First-principles data

compound; symmetry; case; functional; remark; result
LaZnAl; Pnma; neutral Al-on-Zn antisite, 24-atom cell, from the pure elements; DFT (PBEsol); -; E_form 0.03 eV
rhombohedral AuCMn₂(112̄0) slab; R3̄m; 7.2 Å film; r2SCAN meta-GGA; -; "N(E) within ~0.2 eV of E_F 0.481 states/eV per atom; spin polarization P close to the Fermi level -13.72 %; maximum local spin moment 3.418 Bohr magnetons"
monoclinic GeSiTi; P2/c; -; DFT-LDA; -; N(E) within ~0.4 eV of E_F 0.386 states/eV per atom
auricupride (AuCu₃); -; Pt_Cu, 1 in 24; DFT (PBEsol); -; N(E) within ~0.4 eV of E_F 0.298 states/eV per atom
tetragonal barium indium oxide (Ba₂In₂O₅); P4/mmm; Ge_In, 25% Ge; r2SCAN meta-GGA; -; "lattice parameter a 4.178 angstrom; lattice constant c 8.158 angstrom; mean distance between the dopant and its 5 nearest neighbours 1.883 angstrom; relative change in volume per atom -3.877 %"
tetragonal O₄WZr(110) slab; I4₁/amd; 7.0 Å film; MS0; -; workfunction 3.09 eV
triclinic Ag₂AsCuO₄; P1; Cl_O (site 3 of 4), 1 in 16; DFT (PBEsol); -; "net magnetic moment of the simulation cell (spin only) 1 Bohr magnetons; maximum local spin moment 0.399 Bohr magnetons"
tetragonal AgFeO₄; I4₁/a; -; OFR2; -; volume 11.4 Å³ per atom
tetragonal GeIn₂N₄Zn(100) slab; I4̄2m; 9.5 Å film; DFT-LDA; doubtful: it includes the strain energy of another functional's geometry; surface energy per unit area 2.60 J m⁻²
trigonal AsBa₃PS₈; P3m1; -; PET-OMAD-S (machine-learned potential); -; volume 25.4 Å³ per atom
monoclinic CdGaInO₄; Cm; neutral V_Cd, 28-atom cell; DFT (PBEsol); -; "net magnetic moment of the simulation cell (spin only) 2 Bohr magnetons; maximum local spin moment 0.286 Bohr magnetons"
tetragonal CuGa₂PSe₂; I4̄m2; -; r2SCAN meta-GGA; -; bulk modulus 76 GPa
CdI2; -; sheet; r2SCAN meta-GGA; -; electron affinity χ 3.75 eV
monoclinic Al₅InN₄P₂; Cm; -; DFT (PBEsol); -; "lattice parameter a 12.77 angstrom; cell length b 3.373 angstrom; lattice constant c 8.162 angstrom"
cubic AlCuRh₂(110) slab; Fm3̄m; 6.3 Å film; rev-vdW-DF2; -; N(E) within ~0.2 eV of E_F 0.946 states/eV per atom
beta-CsBiS2; P21/c; neutral Cs vacancy, 32-atom cell; AM05; doubtful: the moment doesn't fit the electron count, so bands are partly filled on this k-mesh; "net magnetic moment of the simulation cell (spin only) 0.749 Bohr magnetons; maximum local spin moment 0.065 Bohr magnetons"